[DFT (r2SCAN)] Pb5 Sn1 Te6 (space group P3̄m1, no. 164), Bi_Pb center (site 1 of 3), 1 out of 15 (remark: doubtful): substitution energy E_sub = 1.25 eV
[PET-OMAD-S (machine-learned potential)] Ca1 Si3 (space group I4/mmm, no. 139), Ti_Ca center (17-fold site), 1 out of 16: substitution energy E_sub = 1.25 eV
[r2SCAN+rVV10] CaMg2MnSe4 (space group Fmmm), Bi substituting for Se (next to 1 Ca, 4 Mg and 1 Mn), 1 in 16: substitution energy E_sub = 3.56 eV
[hybrid DFT (HSE06)] La6AuAg (space group C2/m), Pt substituting for Ag, 1 in 4: substitution energy E_sub = -1.95 eV
[DFT (PBEsol)] Cd2Zn2S3Te (space group R3m), I substituting for Te, 1 in 4: substitution energy E_sub = 0.26 eV
[DFT (r2SCAN)] Al2 As3 In6 P5 (space group P1, no. 1), Fe_Al center (next to 2 As and 2 P), 1 out of 4: substitution energy E_sub = 1.95 eV
[DFT (PBEsol)] HfNiGa (space group P-62m), Zn substituting for Ga, 1 in 9: substitution energy E_sub = 0.64 eV
[hybrid DFT (HSE06)] Ca2 Mg1 O7 Si2 (space group P4̄2₁m, no. 113), Au_Mg center, 1 out of 4: substitution energy E_sub = 7.89 eV
[DFT-LDA] Al3 Ga5 Sb8 (space group Cm, no. 8), Sn_Sb center (site 2 of 8), 1 out of 24 (remark: doubtful: it includes the strain energy of another functional's geometry): substitution energy E_sub = 0.58 eV
[hybrid DFT (HSE06)] Au1 Nb6 Rh1 (space group Pm3̄, no. 200), Hf_Nb center, 1 out of 24: substitution energy E_sub = -0.27 eV
[DFT (r2SCAN)] Co3 Ir3 Mo1 W1 (space group P6̄m2, no. 187), Fe_Co center, 1 out of 9: substitution energy E_sub = 0.34 eV
[vdW-DF] Ag1 F6 Pd1 Rb2 (space group I4/mmm, no. 139), Ca_Rb center, 1 out of 6 (remark: doubtful: it includes the strain energy of another functional's geometry): substitution energy E_sub = -1.92 eV
[AM05] Au9 Cu1 In2 (space group P4/mmm, no. 123), Ag_Au center (site 4 of 4), 1 out of 18 (remark: doubtful: it includes the strain energy of another functional's geometry): substitution energy E_sub = -0.01 eV
[optPBE-vdW] Pb1 S1 Se1 Sn1 (space group Cm, no. 8), Br_S center (site 1 of 2), 1 out of 9 (remark: doubtful: it includes the strain energy of another functional's geometry): substitution energy E_sub = -0.07 eV
[BEEF-vdW] Be1 Cd4 Te5 (space group Cm, no. 8), S_Te center (next to 1 Be), 1 out of 15 (remark: doubtful: it includes the strain energy of another functional's geometry): substitution energy E_sub = -0.56 eV
[SevenNet-0 (machine-learned potential)] KClF6 (space group R-3), Se substituting for Cl, 1 in 4: substitution energy E_sub = -6.96 eV
[SG4] Ni1 Si1 (space group Pmmn, no. 59), Bi_Si center, 1 out of 16: substitution energy E_sub = 3.63 eV
[r2SCAN+rVV10] AgAlO2 (space group P63/mmc), W substituting for Ag, 1 in 8: substitution energy E_sub = 3.02 eV
[MACE-MPA-0+D3(BJ) (machine-learned potential)] Pt1 S8 Sn2 Ti1 (space group P3̄m1, no. 164), In_Sn center, 1 out of 6: substitution energy E_sub = 0.27 eV
[MS0] Be3 Se4 Zn1 (space group P4̄3m, no. 215), I_Se center, 1 out of 32 (remark: doubtful: it includes the strain energy of another functional's geometry): substitution energy E_sub = 3.28 eV
[DFT (r2SCAN)] HfWSi (space group Pnma), Re substituting for W, 1 in 8: substitution energy E_sub = -0.01 eV
[DFT (PBEsol)] TaNbAsP (space group P1), Ge substituting for P (next to 2 Nb and 4 Ta), 1 in 12: substitution energy E_sub = 1.74 eV
[DFT (r2SCAN)] Al2 Ga1 O6 Sc1 (space group R3, no. 146), Zn_Al center (site 2 of 2), 1 out of 8: substitution energy E_sub = 6.11 eV
[MACE-MPA-0 (machine-learned potential)] C1 N1 (space group Pnnm, no. 58), Se_N center, 1 out of 32: substitution energy E_sub = 5.87 eV
[SCAN+rVV10] Cd2 S1 Se2 Zn1 (space group P3m1, no. 156), Hg_Zn center, 1 out of 4 (remark: doubtful: it includes the strain energy of another functional's geometry): substitution energy E_sub = 1.19 eV
[DFT-LDA] SnSb2Te4 (space group R-3m), Ir substituting for Sb, 1 in 8 (remark: doubtful: it includes the strain energy of another functional's geometry): substitution energy E_sub = 0.54 eV
[DFT (PBEsol)] chalcopyrite AgInSe2 (space group I-42d), Ca substituting for Ag, 1 in 8: substitution energy E_sub = -2.34 eV
[PET-OMat-S (machine-learned potential)] thortveitite-type Sc₂Ge₂O₇ (space group C2/m, no. 12), B_Ge center, 1 out of 6: substitution energy E_sub = 0.55 eV
[SevenNet-0 (machine-learned potential)] Ca1 Mg1 O8 Sc4 (space group R3m, no. 160), Cd_Sc center (4-fold site), 1 out of 16: substitution energy E_sub = 6.13 eV
[DFT (r2SCAN)] Nb5Si3 (space group P63/mcm), Rh substituting for Si, 1 in 12: substitution energy E_sub = 1.09 eV
[hybrid DFT (HSE06)] hcp Ru (space group P63/mmc), Lu substituting for Ru, 1 in 36: substitution energy E_sub = 0.98 eV
[hybrid DFT (HSE06)] HgCdSTe (space group R3m), P substituting for S, 1 in 7 (remark: doubtful: it includes the strain energy of another functional's geometry): substitution energy E_sub = 1.43 eV